Simulation summary

When Fe6PtPd (Fm-3m) is calculated with mBEEF, the volume is 12.8 Å³ per atom.

When ZnSnSb2 (I-42d) (+2.4% uniaxial strain along [110]) is calculated with PBEsol, the energy relative to the unstrained cell is 3.472 meV/atom and the uniaxial stress, positive in tension is 1.476 GPa.

When La2TiN2Se2 (I4/mmm) is calculated with PBEsol, the volume is 18.2 Å³ per atom.

We ran r2SCAN on weberite-type Gd3NbO7 (C2221) (+4.5% [010]/[100] shear strain) and found that its largest spin moment on one atom is 6.750 μB.